[r²SCAN on HSE06 geometries] cubic gallium arsenide, substitutional Mg on the Ga site paired with a H interstitial defect, charge -1, spin 1/2, about Cs symmetry, nucleus: Ga with 4 As at 2.41 to 2.47 Å, 4.86 Å from the atom with the most spin (remark: this charge is never the stable one; not fully relaxed): site spin magnetisation (Voronoi-cell integration) = 0.029 electrons
[DD-PBE0 on HSE06 geometries] rutile titanium dioxide, substitutional Tc on the Ti site, charge +1, spin 1, about C2 symmetry, nucleus: Tc with 6 O at 1.85 to 2.04 Å, part of the defect and with the most spin (remark: transition-metal guests' couplings missed their lab check; the orbital term is left out, and may be large): ⁹⁹Tc Fermi-contact hyperfine constant = -304 MHz, ⁹⁹Tc dipolar hyperfine constant b (A∥ = a + 2b) = 63.1 MHz